We ran PBEsol on Cu2NiSiO4 [P2/m] (+1.6% uniaxial strain along [001]) and found that its calculated bandgap energy is 0.71 eV.

We ran GAM on ordered Ge0.9Si0.1 [I-4] and found that its calculated bandgap energy is 0.00 eV.

We ran PBEsol+D3(BJ) on ordered MgAs0.5P3.5 [P1] (+2% biaxial strain in the (001) plane) and found that its calculated bandgap energy is 0.40 eV.

We ran r²SCAN on NiSnO3 (nickel(II) stannate) [R-3] (-1.5% uniaxial strain along [11-20]) and found that its calculated bandgap energy is 1.79 eV.

We ran BEEF-vdW on Sr2Rh3Mg [R-3m] and found that its calculated bandgap energy is 0.00 eV.

When MgAg2HfTe4 [I-42m] is calculated with HSE06, the calculated bandgap energy is 1.87 eV.

We ran r²SCAN+SOC on ZrNi5 [Cmmm] (+1.6% uniaxial strain along [010], other dimensions held) and found that its calculated bandgap energy is 0.00 eV. When unstrained ZrNi5 (AuBe5 type, F-43m) is measured, the band gap is 0 eV (a metal, no gap).

When B2NP [Pmc21] (-1.2% biaxial strain in the (100) plane) is calculated with GAM, the calculated bandgap energy is 1.08 eV.

When ordered La2Ga2Se0.5S0.5 [C2/m] is calculated with HISS+SOC, the calculated bandgap energy is 0.00 eV.

When Sb3S2 [I4/mmm] is calculated with PBEsol, the calculated bandgap energy is 0.00 eV.

When ordered Mg0.4Zn0.6Te [I-4m2] (-0.75% uniaxial strain along [110]) is calculated with HSE12s, the calculated bandgap energy is 2.52 eV.

When BaNiSn3 [I4mm] (-2% biaxial strain in the (001) plane) is calculated with HSE06, the calculated bandgap energy is 0.00 eV.